First-principles data

When Ga2Al2NAsP2 (Cm) is calculated with MACE-MPA-0 (machine-learned potential), the mixing energy relative to Ga2Al2NP3 and Ga2Al2NAs3 in the Cm structure is -5.062 meV/atom.